Simulation summary

[dielectric-dependent range-separated hybrid r2SCAN] single Ni atom adsorbed on a free-standing 2H-WS2 monolayer at +4% biaxial strain: preferred charge state when the Fermi level lies at the middle of the band gap = 0.00 e, highest stable charge state = 1 e, lowest thermodynamically stable charge state = 0.00 e
[r2SCAN+rVV10] α-cristobalite SiO2(101) with 4.9 single silanols per nm², band of the O-H stretch of weakly hydrogen-bonded OH bonded to Hf and Si (one mode per cell) at the reacting site after the step O-HfCl3* + H2Se → O-HfCl2(SeH)* + HCl (earlier: HfCl4 binds at O-H and loses Cl as HCl), 1.6 nm² cell (remark: not checked against measurements; the product may have lower forms): out-of-plane IR intensity per cell = 0.3 km/mol